r2SCAN with HSE06 band edges run on ScNbO4 (Pnc2), interstitial O finished: emission bandwidth at room temperature for electron capture by a center of charge -1 = 0.85 eV
r²SCAN run on Co2 Ir1 Nb1 (P4/mmm) finished: EFG tensor eigenvalue V_zz for Ir = -5.43 ×10²¹ V/m², Ir quadrupolar asymmetry parameter η_Q = 0.00, magnitude of the Ir quadrupole coupling constant = 107 MHz, highest nuclear quadrupole resonance frequency of iridium = 53.6 MHz
r2SCAN+U with HSE06's shift run on amorphous Si79La21 oxynitride with 21% N (remark: a learned potential made the glass) finished: computed optical band gap E_g from the Tauc plot = 5.223 eV, index of refraction (n) for 633 nm light = 1.767
r2SCAN+rVV10 run on Na4 Te8 U1 Zr3 (R-3m) finished: EFG tensor eigenvalue V_zz for Zr = -2.66 ×10²¹ V/m², Zr quadrupolar asymmetry parameter η_Q = 0.96, magnitude of the Zr quadrupole coupling constant = 11.3 MHz, highest nuclear quadrupole resonance frequency of zirconium = 3.01 MHz
r²SCAN run on Co1 Pt2 Rh6 (C2/m) finished: EFG tensor eigenvalue V_zz for Co = 2.77 ×10²¹ V/m², magnitude of the Co quadrupole coupling constant = 28.2 MHz, highest nuclear quadrupole resonance frequency of cobalt = 5.92 MHz, EFG tensor eigenvalue V_zz for Pt = -3.06 ×10²¹ V/m², Pt quadrupolar asymmetry parameter η_Q = 0.51
r²SCAN run on B2 Ca1 O6 Pd1 (R-3) finished: electron polaron effective mass = 7.1 m₀, m* (hole polaron) = 4.0 m₀
r2SCAN+rVV10 run on Bi1 K3 Pu2 Te6 (C2/m) finished: bandgap calculated with spin–orbit coupling (SOC) = 0.62 eV
r2SCAN+rVV10 shifted to the HSE06 gap run on Au2 Cs1 O2 Rb1 (Amm2) finished: direct optical absorption onset E_onset at 10 μm⁻¹ = 3.45 eV
r²SCAN run on cubic Laves phase GdMg2, neutral Gd vacancy (V_Gd), Gd-rich regime (remark: ends as Mg on Gd's site beside a vacancy of Mg) finished: change in net magnetic moment = 9.3 Bohr magnetons
r2SCAN+SOC run on Ag1 Mn1 Zn4 (P4/mmm) finished: manganese orbital moment m_orb for S ∥ c = 0.007 Bohr magnetons, Mn orbital magnetic moment (spin quantization axis along a) = 0.008 Bohr magnetons
r²SCAN run on O8 Sr6 Ti1 (Fm-3m) finished: electron polaron effective mass = 2.9 m₀
r2SCAN with HSE06 band edges run on alpha-KHF2 (I4/mcm), interstitial K, in the growth that favours it most finished: defect formation energy at mid-gap = 1.35 eV
r2SCAN with HSE06 band edges run on Ba5 O6 Sr1 (C2/m), interstitial Ba (Ba_i) (remark: further charges may be stable) finished: (2+/1+) double donor level above the valence band = 3.47 eV, (2+/1+) double donor level below the conduction band = 0.01 eV
r2SCAN+SOC run on SrCo2P2N (I4/mmm) finished: cobalt orbital moment m_orb for S ∥ c = 0.011 Bohr magnetons
GW (G0W0 from HSE06) run on kesterite Cu2ZnSnSe4 (I-4) finished: computed E_gap = 1.1 eV [measured: band gap 1.04 eV]
r²SCAN run on Ag1 Ba1 Ge1 Li1 S4 (I-4) finished: √⟨u²⟩ per Cartesian component for Li at 0 K = 0.097 Å, √⟨u²⟩ per Cartesian component for Ag at 0 K = 0.055 Å, √⟨u²⟩ per Cartesian component for Ba at 0 K = 0.041 Å, √⟨u²⟩ per Cartesian component for Ge at 0 K = 0.041 Å, √⟨u²⟩ per Cartesian component for S at 0 K = 0.055 Å